Simulation summary

We ran DFT-r2SCAN on the (010) facet of beta-silver telluride (P21/c) (4.4 Å film) (remark: doubtful: it includes the strain energy of another functional's geometry) and found that its surface energy per unit area is 0.3 J/m².
When the (010) surface of In5P2AsSb2 (Cm) (6.5 Å film) is calculated with r2SCAN+D3(BJ)-ATM (remark: doubtful: it includes the strain energy of another functional's geometry), the surface energy per unit area is 0.7 J/m².
When the (11-20) facet of ordered Mg0.5Zn0.5Te (P3m1) (8.8 Å film) is calculated with PBE+D3, the surface energy per unit area is 0.4 J/m².
We ran DFT-PBEsol on the (11-20) facet of ordered In0.5Ga0.5Sb (P3m1) (8.9 Å film) and found that its surface energy per unit area is 0.4 J/m².
When the (110) facet of Ru2CoSn intermetallic (Fm-3m) (8.8 Å film) is calculated with DFT-PBE, the surface energy per unit area is 1.6 J/m².
We ran DFT-PBEsol on the (100) facet of indium gallium aluminum nitride (InGaAlN3) (P21) (4.9 Å film) and found that its surface energy per unit area is 1.8 J/m².
We ran PET-MAD-S 1.6 (machine-learned potential) on the (11-20) facet of HfSiC2 (R3m) (6.6 Å film) and found that its surface energy per unit area is 1.7 J/m².
When the (001) facet of MoPt2 intermetallic (Immm) (8.3 Å film) is calculated with PET-OMat-S (machine-learned potential), the surface energy per unit area is 2.1 J/m².
We ran SCAN on the (100) surface of GaAl4Sb5 (Imm2) (4.4 Å film) (remark: doubtful: it includes the strain energy of another functional's geometry) and found that its surface energy per unit area is 0.6 J/m².
We ran vdW-DF-cx on the (10-10) facet of dihafnium sulfide (P63/mmc) (8.8 Å film) (remark: doubtful: it includes the strain energy of another functional's geometry) and found that its surface energy per unit area is 2.5 J/m².
When the (100) facet of MnFe5 intermetallic (P2/m) (7.2 Å film) is calculated with PET-OMat-S (machine-learned potential), the surface energy per unit area is 2.8 J/m².
When the (001) facet of lanthanum nickel silicide (LaNiSi2) (Cmcm) (8.2 Å film) is calculated with WC (remark: doubtful: it includes the strain energy of another functional's geometry), the surface energy per unit area is 1.5 J/m².
We ran DFT-PBEsol on the (101) surface of Th3Si2 (P4/mbm) (7.3 Å film) and found that its surface energy per unit area is 1.7 J/m².
When Si3N4 (phase not stated) is measured, the mean surface energy is 1.8 J/m² (clean powder surface). We ran PBEsol+D3(BJ) on the (0001) surface of β-Si3N4 (P63/m) (5.8 Å film) (remark: doubtful: it includes the strain energy of another functional's geometry) and found that its surface energy per unit area is 3.3 J/m².
When the (010) facet of orthorhombic nickel germanide (Pnma) (8.7 Å film) is calculated with MACE-MPA-0 (machine-learned potential), the surface energy per unit area is 1.3 J/m².
We ran DFT-PBEsol on the (001) surface of Nb2W (Fmmm) (20.6 Å film) and found that its surface energy per unit area is 2.4 J/m².
We ran DFT-PBEsol on the (100) surface of Rb2S3 (Cmc21) (14.7 Å film) and found that its surface energy per unit area is 0.2 J/m².
We ran DFT-PBEsol on the (100) surface of GaPO4 (I-4) (4.9 Å film) and found that its surface energy per unit area is 0.9 J/m².
We ran DFT-PBE on the (110) facet of AgAl3 intermetallic (P2/c) (14.3 Å film) and found that its surface energy per unit area is 0.9 J/m².
As measured, Ti (phase not stated) has a mean surface energy of 1.7 J/m² (high temperature, printed temperature unit doubtful). When the (111) facet of fcc titanium (9.5 Å film) is calculated with DFT (LDA) (remark: doubtful: it includes the strain energy of another functional's geometry), the surface energy per unit area is 2.0 J/m².
When the (001) facet of orthorhombic TaNi3 (4.5 Å film) is calculated with SevenNet-l3i5 (machine-learned potential), the surface energy per unit area is 1.4 J/m².
Experimentally, Al2O3 (phase not stated) has a mean surface energy of 0.905 J/m² (polycrystal). We ran DFT-PBEsol on the (11-20) facet of aluminum oxide (R3m) (4.5 Å film) and found that its surface energy per unit area is 1.6 J/m².
When the (11-20) facet of wurtzite magnesium telluride (9.1 Å film) is calculated with r2SCAN+rVV10 (remark: doubtful: it includes the strain energy of another functional's geometry), the surface energy per unit area is 0.4 J/m².
When the (11-20) surface of HgZnSeTe (P3m1) (12.9 Å film) is calculated with DFT-r2SCAN, the surface energy per unit area is 0.2 J/m².